formula & space group & functional & result \\
\hline
Mn$_{12}$Nb & I$\bar{4}$m2 & r²SCAN & max. atomic-sphere spin moment m$_s$ 3.65 μ_B; ΔE (lowest non-altermagnetic order minus lowest altermagnetic order) -8.0 meV per magnetic atom \\
LaCe2RhPd2Pb3 & Amm2 & r²SCAN & electric field gradient V$_{zz}$ at Pd 16.4 ×10²¹ V/m²; η$_Q$(Pd) 0.03; modulus of the palladium nuclear quadrupole coupling e²Qq/h 262 MHz; max. NQR freq. (Pd) 78.4 MHz \\